According to r2SCAN+rVV10, tetrakis(tert-butoxo)hafnium adsorbed on a full inhibitor layer of ethanol (bound by EtOH → C2H5O* + ½ H2; 6.7 per nm²) on bare W(110) (1.48 nm² cell) has a d$_{min}$(H_molecule–H_inhibitor) of 2.20 angstrom, a Δz of the precursor's Hf from the undisturbed layer's top heavy atom, positive above it of 3.8 angstrom and a net Bader charge on the adsorbed molecule of 0.00 e.

According to r2SCAN+rVV10, tricarbonyl(1,3-cyclohexadiene)ruthenium adsorbed on a full inhibitor layer of 3-hexyne (bound by hexyne → C6H9* + ½ H2; 3.2 per nm²) on clean Ru(0001) (1.57 nm² cell) has a d$_{min}$(H_molecule–H_inhibitor) of 2.28 angstrom, a Δz of the precursor's Ru from the undisturbed layer's top heavy atom, positive above it of 2.6 angstrom and a net Bader charge on the adsorbed molecule of -0.02 e.

At the r2SCAN+rVV10 level, bis(tert-butylimido)bis(dimethylamido)molybdenum adsorbed on a full inhibitor layer of butylphosphonic acid (bound by BuPO3H2 → PC4H10O3* + ½ H2; 5.6 per nm²) on clean (100)-oriented TiN surface (1.78 nm² cell) (remark: its electronic state is in doubt) shows a d$_{min}$(H_molecule–H_inhibitor) of 2.34 angstrom, a Δz of the precursor's Mo from the undisturbed layer's top heavy atom, positive above it of 4.5 angstrom and a net Bader charge on the adsorbed molecule of 0.01 e.